DFT results

We ran HSE06 on the (Li_Ga + Liᵢ) complex in β-gallium oxide (charge 0, spin 1/2, on the Ga site with 4 O at a mean 1.84 Å, about C1 symmetry, nucleus: O with 3 Ga at 1.85 to 1.99 Å, 2.5 Å from the atom with the most spin) (remark: a lower, rearranged state exists) and found that its spin-up minus spin-down p occupation in the atom's PAW sphere is 0.119 electrons.
When the band of the antisymmetric Si-F stretch of F bonded to Si (the lower in wavenumber of 2 such; one mode per cell) at the reacting site before the step F* + SiF3* → SiF4 (earlier: SiF4 dissociates at its bond to F) on bare iridium (111) substrate (slab model with a cell area of 1.0 nm²) is calculated with PBEsol (remark: such values missed their lab check in r2SCAN+rVV10), the harmonic vibrational wavenumber ν̃ is 870 cm-1.